Computed values

Within optB88-vdW//rev-vdW-DF2, AlHF* → AlH* + F* on Ru(0001) (remark: this method puts whole depositions too far uphill) is found to have a reaction energy at infinite separation of the adsorbed species of 1.78 eV. Within r2SCAN+rVV10, the reaction [C4H9S]* + MoCp2H2 → H* + [C4H9S]MoH(C5H5)2* (MoCp2H2 = bis(cyclopentadienyl)dihydridomolybdenum) at a full inhibitor layer of butanethiol (bound by BuSH → C4H9S* + ½ H2; 5.9 per nm²), less one molecule per cell, on pristine Mo(110) (1.54 nm² periodic slab model) (remark: not checked against measurements) is found to have an E(adsorbed products) − E(separated reactants) of -0.34 eV and a ΔE, separated reactants → separated products of 1.78 eV.